With DFT (LDA), we obtain for Ag3Cu3Sn2 [Pmm2] (-0.75% isotropic strain within the (100) plane) a near-Fermi-level density of states (DOS, window half-width ≈ 0.2 eV) of 0.247 states/eV per atom and a mean in-plane stress (negative in compression) of -1.101 GPa.
With optB88-vdW, we obtain for NbTaSi [Ima2] a near-Fermi-level density of states (DOS, window half-width ≈ 0.2 eV) of 0.644 states/eV per atom.
Calculations on FePdSi4 [R-3m] (-2.25% isotropic strain within the (0001) plane) with DFT-r2SCAN yield a near-Fermi-level density of states (DOS, window half-width ≈ 0.2 eV) of 0.273 states/eV per atom and a mean in-plane stress (negative in compression) of -7.891 GPa.
With PW91, we obtain for NbWCN [Pmm2] (under +4.5% shear between [010] and [001]) a near-Fermi-level density of states (DOS, window half-width ≈ 0.2 eV) of 0.114 states/eV per atom.
With DFT-r2SCAN, we obtain for Pt3PdGe2Si2 [Pm] (-1.6% uniaxial strain along [100]) a near-Fermi-level density of states (DOS, window half-width ≈ 0.2 eV) of 0.235 states/eV per atom, an E_strain of 2.162 meV per atom and a σ (uniaxial, tension positive) of -2.850 GPa.
With DFT-r2SCAN, we obtain for NbO (niobium monoxide) [Pm-3m] (+1% isotropic strain within the (001) plane) a near-Fermi-level density of states (DOS, window half-width ≈ 0.2 eV) of 0.341 states/eV per atom, an E_strain of 4.683 meV per atom and a mean in-plane stress (negative in compression) of 5.899 GPa.
With DFT-PBEsol, we obtain for CoPtGeSi [Pmn21] (using the CoNiGeSi cell parameters) a near-Fermi-level density of states (DOS, window half-width ≈ 0.2 eV) of 0.236 states/eV per atom.
Calculations on NbW2CN2 [P-6m2] with TPSS yield a near-Fermi-level density of states (DOS, window half-width ≈ 0.2 eV) of 0.291 states/eV per atom.
Calculations on Hf2ZrMoN4 [P3m1] (+2% isotropic strain within the (0001) plane) with rev-vdW-DF2 yield a near-Fermi-level density of states (DOS, window half-width ≈ 0.2 eV) of 0.364 states/eV per atom.
Calculations on FeNi [P3m1] with DFT-PBEsol yield a near-Fermi-level density of states (DOS, window half-width ≈ 0.2 eV) of 0.921 states/eV per atom, an electron spin polarization in an energy window around E_F of -61.68 % and a maximum local spin moment of 2.545 μB. In experiments on Fe0.5Ni0.5 (alloy, Fm-3m), the ordered moment is 2.6 μB (for Fe, neutron diffraction and magnetometry).
Calculations on Pd6GeSi2 [P-6] (at 9 GPa) with DFT-r2SCAN yield a near-Fermi-level density of states (DOS, window half-width ≈ 0.2 eV) of 0.211 states/eV per atom.
With rSCAN, we obtain for TaSiC2 [P3m1] a near-Fermi-level density of states (DOS, window half-width ≈ 0.2 eV) of 0.251 states/eV per atom.